Computed values

Crystal & Symmetry & Functional & Rms displacement along one axis at 0 K (Mn) [Å] & Rms displacement along one axis at 0 K (V) [Å] & Rms displacement along one axis at 0 K (Te) [Å] & Rms displacement along one axis at 0 K (O) [Å] \\
\hline
V$_{2}$MnTeO$_{7}$ & P-1 & r2SCAN+U & 0.044 & 0.038 & 0.034 & 0.059 \\